Computed values

When an In dangling bond (backed by two P and one O) near the interface of Al2O3 on In-terminated InP(001) (0.4 Å into the InP from interface 2, the lower cation-terminated (001) face of InP against Al2O3, total charge +1, reaction: In-H + H in a bond of the channel → bare In + H2) is calculated with HSE06 (remark: one path at one site in one model; the atom ends bonded to another, not bare; the bonds that change differ from those named; not checked against measurements), the ΔE of the final state (reference: dangling bond alone at q = 0, free H2, one hole at the InP VBM) is -1.51 eV.

We ran HISS + transition-state theory with r2SCAN prefactors on V_O in a-In-Ga-O (In:Ga = 3:1) (sample mean) (remark: a learned potential made the glass; not checked against measurements) and found that its lg(D / cm² s⁻¹) at 100 °C for q = +2 is -22.2, its lg(D / cm² s⁻¹) at 200 °C for q = +2 is -17.7 and its lg(D / cm² s⁻¹) at 300 °C for q = +2 is -14.8.

When the reaction Ni(Me-amd)2(g) + 4 AlH3(N(CH3)3)(g) → NiAl3(s) + AlH2(Me-amd)(g) + CH3NC(CH3)NCH2(g) + 4 N(CH3)3(g) + 11/2 H2(g) (Me-amd: N,N'-dimethylacetamidinate) is calculated with ωB97M-V with measured sublimation enthalpies and rev-vdW-DF2's formation energy of the solid (remark: this method missed its lab check), the enthalpy change of the reaction at 298 K is -1.68 eV.

We ran r²SCAN on bulk GaSb (F-43m) in which 3.12% of the antimony sites are occupied by tin (impurity density 5.5×10²⁰ cm⁻³) (ordered array of charge-neutral dopants, undoped lattice constants from r2SCAN+rVV10) (remark: not checked against measurements) and found that its calculated Eg(strained) − Eg(unstrained) for the dopant-induced lattice strain alone is 0.002 eV.

We ran HSE06 on a Tc_{Mg} center in MgO (charge +3, spin 1, about D4h symmetry, nucleus: O with 1 Tc at 2.01 Å and 5 Mg at 2.16 to 2.28 Å, 2.01 Å from the atom with the most spin, mean of 2 alike) and found that its ¹⁷O A_iso is -3.20 MHz, its ¹⁷O anisotropic HFCC A_aniso (A∥ = A_iso + 2A_aniso) is 4.80 MHz, its ¹⁷O quadrupole coupling constant is -3.46 MHz, its EFG asymmetry parameter η is 0.00, its N↑ − N↓ in the atom's Voronoi cell is 0.104 electrons and its s-projected spin magnetization within the atom's PAW sphere is 0.001 electrons.

When the recoil ejection of OH from the surface of rearranged form of amorphous HfO2 with F, then modified (added HF: 3.3 per nm²) (OH launched as a whole along the outward normal, its O having 3 bonds to surface Hf and lying 3.07 Å below the outermost atom, 1.19 nm² surface cell, T = 0 K) is calculated with r2SCAN molecular dynamics (remark: not checked against measurements; a learned potential made the glass; the threshold for a recoil of one of its atoms alone could be quite different), the min. recoil energy required for ejection is 7.90 eV and the ratio of the threshold recoil energy Tth to the fixed-atom removal energy E_rem is 1.18.

When Nb on Si's site at the 30° Shockley partial in cubic Si (Fd-3m) (Burgers vector 1/6⟨112⟩, line along ⟨110⟩, glide plane (111), core structure: glide set, with its core atoms paired along the line, one defect per 15.4 Å of line) is calculated with HSE06 on r2SCAN geometries (remark: the same calculation in r2SCAN missed its lab check), the binding energy to the dislocation in charge state 0 (positive = attractive) is 1.27 eV, the binding energy to the dislocation in charge state +1 (positive = attractive) is 1.42 eV and the binding energy to the dislocation in charge state -1 (positive = attractive) is 0.87 eV.

When an N atom (bonded to 6 Ti at 2.13 to 2.17 Å; 3.0 Å from the defect's centre; 3.5 Å into the electrode from the electrode's outer plane that the polarization points away from) at an N vacancy (3.5 Å into the electrode from the electrode's outer plane that the polarization points towards) in a stack of orthorhombic Hf0.5Zr0.5O2 between TiN(111) electrodes with 5.6 more O per nm² is calculated with r2SCAN ΔSCF (remark: atoms' shifts narrowly missed their lab check; one small model of the interface; the oxide has a head-to-head domain wall), the N 1s chemical shift relative to the same atom in the absence of the defect is 0.08 eV.